hexagonal Hf₆PtSe₂(10-10) surface [P-62m], 12.8 Å film by HISS → electron work function 3.89 eV
trigonal TiNbCAs [P-3m1] by r²SCAN → lattice constant a 3.281 Å, c 11.87 Å
tetragonal Cu₂MoSe₄ [I-42m] by r²SCAN → theoretical band-gap energy 1.01 eV
hexagonal Ru₅Pt(11-20) surface [P-6m2], 6.8 Å film by LDA (remark: doubtful: it includes the strain energy of another functional's geometry) → specific surface energy 3.82 J/m^2
Pt₂S₃Se, neutral sulfur vacancy defect (site 1 of 3) in a sheet, 36-atom cell by WC (remark: doubtful) → ionization potential 5.59 eV
hexagonal LaPtPdIn [P6₃mc] by PBEsol → C33 140.3 GPa, C44 36.61 GPa, ν (Hill average) 0.348, longitudinal wave velocity of the polycrystalline aggregate 3.787 km/s, shear sound speed (polycrystalline) 1.827 km/s, ΘD (elastic) 220.5 K
orthorhombic ZrSnSe₄ [Pmn2₁] by SG4 → theoretical gap between the highest occupied and lowest unoccupied levels 0.000 eV
cubic Ag₃ZnIn₈ [Pm-3m] by PBEsol → compression modulus 58 GPa
FeCo5Ni2 [I4/mmm] by EAM (force field) → modulus of rigidity (Hill average) 61.60 GPa, VRH Young's modulus 164.9 GPa, C11 209.1 GPa, C12 149.2 GPa, C13 153.8 GPa, C33 202.8 GPa
orthorhombic Sr₃GeO(100) surface [Pnma], 10.6 Å film by HISS+SOC → theoretical band-gap energy 0.36 eV
monoclinic RbZnI₃(001) surface [C2/m], 11.7 Å film by PBEsol → theoretical band-gap energy 3.26 eV
tetragonal Ti₄MnAu₃ [P4/mmm], neutral titanium-on-gold antisite defect (12-fold site), 32-atom cell by PBEsol (remark: doubtful) → net μ_spin per cell 1.309 Bohr magnetons, highest spin magnetic moment among all atomic sites 0.125 Bohr magnetons